Simulation summary

According to r²SCAN, RuAl [Pm-3m] (under a constant hydrostatic pressure of 4 GPa, in tension along [100], other stresses relaxed, stress and strain counted from the hydrostatic state) has an ε_trans (⊥ load, ⊥ [010]) at ε_axial = +1% of -0.3 %, an ε_trans (⊥ load, ⊥ [010]) at ε_axial = +2.5% of -0.8 %, an ε_trans (⊥ load, ⊥ [010]) at ε_axial = +5% of -1.5 %, an ε_trans (⊥ load, ⊥ [010]) at ε_axial = +7.5% of -2.2 %, an ε_trans (⊥ load, ⊥ [010]) at ε_axial = +10% of -2.8 % and an ε_trans (⊥ load, ⊥ [010]) at ε_axial = +12.5% of -3.4 %.
At the harmonic transition-state theory on RPBE//rev-vdW-DF2 level, the reaction AlH3I* + Cu* → AlH2I* + CuH* on Al-terminated θ-CuAl2(001) (remark: the surface itself rearranges) shows a log₁₀(k1/s⁻¹), forward step, per site with θ = 1 for each adsorbed reactant, T = 200 °C of 11.7, a log₁₀(k1/s⁻¹), forward step, per site with θ = 1 for each adsorbed reactant, T = 300 °C of 12.0 and a log₁₀(k1/s⁻¹), forward step, per site with θ = 1 for each adsorbed reactant, T = 400 °C of 12.2.
At the r²SCAN level, a hydrogen interstitial defect paired with substitutional boron on the silicon site in sinoite (Si2N2O) (charge 0, C1 symmetry, atom: the defect's H, with 1 O as neighbours) shows an ωE (stiffest axis, all other atoms clamped) of 3685 cm^-1, an Einstein wavenumber along the intermediate principal axis (all other atoms fixed) of 844 cm^-1 and an Einstein wavenumber along the softest principal axis (all other atoms fixed) of 317 cm^-1.
According to HSE06 + Boltzmann transport with a constant relaxation time, ScRuP [#189] (r2SCAN-relaxed structure) (remark: the same calculation in r2SCAN missed its lab check on Hall coefficients for a constant mean free path; so anisotropic that a polycrystal's value can lie far from the mean) has a low-field ordinary Hall constant at 295 K for a field applied along the a direction (positive if hole-like) of -0.678 ×10⁻¹⁰ m³/C, a RH (ordinary, B → 0, B ∥ c, T = 295 K, negative if electron-like) of 38.8 ×10⁻¹⁰ m³/C and an orientationally averaged weak-field ordinary Hall coefficient at 295 K of 12.5 ×10⁻¹⁰ m³/C.
At the harmonic transition-state theory on rev-vdW-DF2 level, the reaction Ir(C2H5)(CO)3* → Ir(CO)3* + C2H5* on Al/Ir-terminated IrAl(110) (remark: this method missed its lab check on barriers) shows a lg(k_fwd/s⁻¹) at 200 °C of 1.1, a lg(k_fwd/s⁻¹) at 300 °C of 3.1, a lg(k_fwd/s⁻¹) at 400 °C of 4.5 and a log10 of the reverse rate constant in s⁻¹ at 300 °C, per site at unit coverages of 1.1.
According to ωB97M-V//ωB97X-D3(BJ), the ionizing collision of an electron with a free MoCl2(CO)3 molecule producing MoCl(CO)3 + Cl⁺ + 2e (remark: not checked against measurements; a ground state's spin is unsure) has a thermodynamic threshold energy at 0 K of 16.06 eV.
According to r2SCAN + spin-orbit coupling + Boltzmann transport with a constant relaxation time, CaNiGe [#129] (r2SCAN-relaxed structure) (remark: the same calculation in r2SCAN missed its lab check on Hall coefficients for a constant mean free path; so anisotropic that a polycrystal's value can lie far from the mean) has a low-field ordinary Hall constant at 295 K for a field applied along the a direction (positive if hole-like) of 1.79 ×10⁻¹⁰ m³/C, a RH (ordinary, B → 0, B ∥ c, T = 295 K, negative if electron-like) of 1.79 ×10⁻¹⁰ m³/C and an orientationally averaged weak-field ordinary Hall coefficient at 295 K of 1.79 ×10⁻¹⁰ m³/C.
According to HSE06 on r2SCAN+rVV10 geometries, layered hexagonal GaN alloyed with La (8.33% of the cation sublattice), flat layers imposed (pinned to the wurtzite polymorph's (0001) surface mesh, biaxial in-plane strain of 0%, cation disorder from a single Ga44La4N48 SQS) (remark: this method missed its lab check) has a theoretical bandgap (counting any defect levels) of 2.83 eV.
According to HSE, an O vacancy (charge +1; the missing O was bonded to 1 In and 2 Ga; nearest metals In at 1.6 Å, Ga at 2.6 Å, Ga at 3.1 Å, Zn at 3.3 Å and Ga at 3.4 Å) in a-In–Ga–Zn–O with cation ratio In:Ga:Zn = 1:4:1 (remark: not checked against measurements; a learned potential made the glass) has a ΔE vs. the mean of the q+1 and q−1 charge states (state q never stable if ΔE > 0) of 0.75 eV.
At the one-shot HSE06 on r2SCAN+rVV10 orbitals and geometries level, a substrate-free ZrO2 film with a thickness of 8 cation layers, cut parallel to the (110) plane of the polar Pca21 crystal (c as the polar axis, 1 surface oxygen exchanged one-for-one for NH on each side per 37 Å² cell) (remark: not checked against measurements) shows a surface formation energy (mean of both faces, relative to the crystal and free NH3 and H2O at 0 K) of 2.01 J m-2, an E_rel w.r.t. bulk monoclinic P21/c, NH3(g) and H2O(g) at 0 K of 645.6 meV per cation, a relative energy of the parent bulk polymorph, referenced to bulk monoclinic P21/c of 62.4 meV per cation and a substitution energy relative to the clean slab, per O replaced by NH, with NH3 as reactant and H2O as by-product (negative if exothermic) of 1.113 eV.
According to HSE06 on r2SCAN geometries, an O atom (bonded to 3 In; 2.92 Å from the defect) at interstitial H (charge +1; as a hydroxyl; nearest metals Ga at 2.4 Å, In at 2.6 Å, In at 2.6 Å, In at 2.9 Å and Ga at 3.2 Å) in amorphous In-Ga-Zn oxide (In:Ga:Zn = 4:1:1) (remark: such values missed their lab check; a learned potential made the glass) has a ¹⁷O NMR quadrupolar coupling parameter C_Q of 6.37 MHz.
At the ωB97M-V without VV10//ωB97X-D3(BJ) level, gaseous PCl2 (name: phosphorus dichloride) (remark: not checked against measurements) shows an α_iso (static, electronic) of 8.19 Å³.
According to rev-vdW-DF2, AlH/RhAl(110) with mixed Al/Rh termination has a total net Bader charge summed over the adsorbate atoms of 1.03 e, a ΔΦ_ads at an area of 1.01 nm² per adsorbate of 0.00 eV and a highest harmonic vibrational frequency of the adsorbate of 1857 cm^-1.
At the harmonic transition-state theory on r2SCAN+rVV10//rev-vdW-DF2 level, the reaction CH3CH2I* → CH2CH2I* + H* on Ru(0001) precovered with 1.9 (EtCp) per nm² (1.59 nm² cell) (remark: the same calculation in rev-vdW-DF2 missed its lab check on clean surfaces' barriers; any barrier to entering the layer is left out; the saddle is mainly another motion than the bond's breaking; may be too fast, as any rise to the separated fragments isn't counted; a reactant or product has no intact minimum; further bonds break past the saddle) shows a log10 of the probability of reaction per impinging gas molecule at 300 °C, provided the layer does not block it of 0.0.
According to HSE06 on r2SCAN geometries, a Zn atom (bonded to 4 O; 3.79 Å from the defect) at an O vacancy (charge +2; the missing O was bonded to 2 Ga and 2 Zn; nearest metals Ga at 1.8 Å, Ga at 2.4 Å, Zn at 2.5 Å, Zn at 2.8 Å and Zn at 2.8 Å) in amorphous Ga-Zn oxide (Ga:Zn = 1:1) (remark: such values missed their lab check; a learned potential made the glass; includes a lasting rearrangement of the glass) has a C_Q(⁶⁷Zn) of -21.0 MHz.
At the r2SCAN+rVV10 level, the reaction H2O(g) → OH* + H* (dissociative adsorption; OH goes to the Si adatom and H to the Si rest atom) at an adatom and the nearest rest atom (bare Si and bare Si) on clean Si(111)-2×2 with adatoms (1.54 nm² surface cell) shows a TS bond length of the new O-Si bond of 1.89 Å, a TS bond length of the new H-Si bond of 1.94 Å, a saddle-point distance R(O···H) of the bond broken in the reaction of 1.18 Å and a lower bound on the magnitude of the TS imaginary frequency of 765 cm^-1.